Compound  Symmetry  System  Method  Remark  Result
Gd₃O₆Sc  Ia3̄, no. 206  (111) surface  r2SCAN  -  surface energy σ 0.96 J m-2
Ag₆Ba₈Sr  R3̄, no. 148  -  r2SCAN  the magnetic order is undecided  highest magnetic moment on any atom 0.03 μ_B; saturation magnetic polarisation Js 0.02 T; magnitude of the spin polarisation P at the Fermi energy 6 %
SeZr₂  Pnnm, no. 58  -  r²SCAN+rVV10  -  calculated density 7.21 g/cm³; energy relative to competing phases -16 meV per atom; cohesive energy (E_coh) 5.98 eV per atom; electronic density of states at the Fermi level N(EF) 0.59 per eV per atom
chalcopyrite MgP₂Sn  -  -  r²SCAN+rVV10  -  V/N 24.8 A^3/atom
B₃V₂  Cmcm, no. 63  dilute limit of Pd doping  r2SCAN  -  heat of solution of palladium on the vanadium sublattice 1.47 eV; V-site substitutional solution enthalpy of Pd at solute saturation 1.69 eV; misfit volume of substitutional palladium on the vanadium sublattice 3.3 Å^3
HoPr₂Si₂  P4/mbm, no. 127  (001) surface  r2SCAN  -  surface energy σ 1.28 J m-2
O₃SeSr  P2₁/m, no. 11  (001) surface  r2SCAN  -  valence band maximum below the vacuum level 5.87 eV
AgCdInS₃  C222₁, no. 20  -  r²SCAN+rVV10  -  magnetization M 0.00 μ_B/atom
Hg₈RuTe₁₂Zn₃  P1, no. 1  (101̄) surface  r²SCAN+rVV10  -  surface energy σ 0.38 J m-2
Au₅Cr  Cmmm, no. 65  -  r2SCAN  -  magnetization M 0.00 μ_B/atom
BiCaO₆SmSr  Pc, no. 7  -  HSE06  4f levels left out  computed Eg 3.99 eV
GdV2O4  I41/amd  -  r2SCAN  the magnetic order is undecided  highest magnetic moment on any atom 6.82 μ_B; saturation magnetic polarisation Js 0.00 T; magnitude of the spin polarisation P at the Fermi energy 0.00 %; FM stabilisation energy against the most favourable competing order -63 meV per magnetic atom
chalcopyrite N₂NaP  I4̄2d, no. 122  -  HSE06  -  computed Eg^dir 6.32 eV
V2CrRe  Fm-3m  (111) surface  r2SCAN  -  work function 3.85 eV
Ba₂MnO₃  C2/c, no. 15  -  r²SCAN+U  -  shear modulus μ 36 GPa; elastic modulus 93 GPa
MoPd₄  R3̄m, no. 166  -  r²SCAN+rVV10  -  formation enthalpy -0.02 eV per atom